Hf2VC3 [P-3m1] by HSE06 → calculated energy band gap 0.00 eV
Sn4PtS9Se [Cm], isolated sheet, 2 layers by rVV10 (remark: doubtful) → electron affinity (EA) 5.39 eV